1. Ba(H2O2)2(O2) (space group C2/c, monoclinic): hybrid DFT (HSE06) computed band gap Eg 5.16 eV
2. Sr2Pt2I (space group P63/mmc, hexagonal): r²SCAN+rVV10 charge-current spin polarization Pj (majority spin positive) 24 %, root-mean-square Fermi speed ⟨v_F²⟩^(1/2) 4.69 10⁵ m/s, ωp,min over all directions 1.20 eV, bulk resistivity times mean free path, ρ0λ 31.4 10⁻¹⁶ Ω m², resistivity × electron MFP, best axis 22.0 10⁻¹⁶ Ω m², product of bulk resistivity and mean free path along the least favourable axis 206.4 10⁻¹⁶ Ω m²
3. SrP5 (space group P21/m, monoclinic): DFT (r2SCAN) (remark: metallic, and in good metals electrons carry most of the heat) Debye velocity vD 2.93 km s⁻¹, maximum sound velocity over all directions 6.28 km s⁻¹, lowest elastic wave velocity along any direction 1.99 km s⁻¹, Zac (polycrystalline) 14.2 MRayl, κ_min (Cahill, 300 K) 0.67 W m⁻¹ K⁻¹
4. SrLaAlO4 (space group I4mm, tetragonal): r²SCAN, of the electrons alone, at long wavelengths refractive index n 2.002, double refraction 0.016; vs measured: SrLaAlO4 (I4/mmm): refractive index = 1.9663 (at 589 nm, middle principal value)
5. ZrF3 (space group P4/n): DFT (r2SCAN) E_f -3.69 eV atom⁻¹; vs measured: ZrF3 (phase not stated): formation enthalpy = -1441.6 kJ/mol, or -3.7353 eV/atom
6. LuScO2I2 (space group Pma2, orthorhombic): optB86b-vdW magnetic moment 0.00 μB/atom
7. K2LiCoF6 (space group P-3m1): r²SCAN+U E_f -2.76 eV atom⁻¹
8. LaHSe (space group P63/mmc): DFT (r2SCAN) magnetic moment 0.00 μB/atom
9. KSr(CO3)F (space group P-6m2, hexagonal): DFT (r2SCAN) (remark: without LO-TO splitting) highest Γ-point phonon frequency 1441 cm⁻¹
10. PbNb6S8 (space group P-3): r²SCAN+rVV10 E_f -1.23 eV atom⁻¹
11. CsGeSe3 (space group C2/c, monoclinic): r²SCAN+rVV10 E_f -0.70 eV atom⁻¹
12. ZnSe (space group Fm-3m): DFT (r2SCAN) minimum plasma frequency over polarization directions 2.37 eV, solar absorptance αs (flat surface) 70 %, luminous transmittance in daylight (200 nm film) 25 %, principal plasma energy ratio ħω_p,mid/ħω_p,max 1, optical reflectivity at a wavelength of 555 nm 34 %, −Re(ε)/Im(ε) at a wavelength of 555 nm 0.00
13. Hf3SnO8 (space group P2): r²SCAN with spin-orbit coupling valley splitting at the valence band maximum (r2SCAN) 0.000 meV
14. MgTcB4 (space group Cmmm): DFT (r2SCAN) E_f -0.25 eV atom⁻¹
15. Mg(IO3)2 (space group P3): r²SCAN+rVV10 maximum zone-center phonon frequency without the nonanalytic correction 825 cm⁻¹, phonon frequency ω of the strongest Raman-active mode with 700 < ω < 1400 cm⁻¹ 774 cm⁻¹, Raman scattering efficiency of the strongest peak in the 700–1400 cm⁻¹ range 688.1 10⁻⁹ per cm and steradian, total Raman scattering efficiency in the 700–1400 cm⁻¹ range (excluding LO modes) 1314.3 10⁻⁹ per cm and steradian, integrated intensity of the strongest Raman peak between 700 and 1400 cm⁻¹ relative to the whole spectrum 25 %
16. CaSn2N2 (space group P-3m1, trigonal): DFT (PBEsol) magnetic moment 0.00 μB/atom
17. GaSnO(BO3) (space group Pmn21): r²SCAN+rVV10 crystal density 4.96 g/cm3, formation energy with respect to competing phases 138 meV per atom, atomization energy per atom 5.46 eV atom⁻¹
18. AgO (space group Fm-3m, cubic): DFT (r2SCAN) charge-current spin polarization Pj (majority spin positive) 0.0 %, ωp,min over all directions 6.81 eV, intraband plasma frequency maximised over crystal directions 6.81 eV, bulk resistivity times mean free path, ρ0λ 6.1 10⁻¹⁶ Ω m², resistivity × electron MFP, best axis 6.1 10⁻¹⁶ Ω m², product of bulk resistivity and mean free path along the least favourable axis 6.1 10⁻¹⁶ Ω m²
19. MgHgCd (space group P4mm, tetragonal): r²SCAN, from the optical spectrum plasma frequency of the conduction electrons 8.49 eV
20. TlSCl7 (space group P3): DFT (r2SCAN) atomic volume 35.4 Å3/atom
21. PaTcBN (space group P4/nmm, tetragonal): DFT (r2SCAN) crystal density 11.33 g/cm3, formation energy with respect to competing phases 195 meV per atom, atomization energy per atom 6.80 eV atom⁻¹, D(EF) 1.00 per eV per atom
22. Sr2FeRuO4 (space group I4/mmm, tetragonal): DFT (r2SCAN) magnetic moment 0.00 μB/atom
23. Sc3CdN (space group Pm-3m, cubic): DFT (PBEsol) magnetic moment 0.00 μB/atom
24. RbVCl3F3 (space group R3m, rhombohedral): r²SCAN+rVV10 magnetic moment 0.00 μB/atom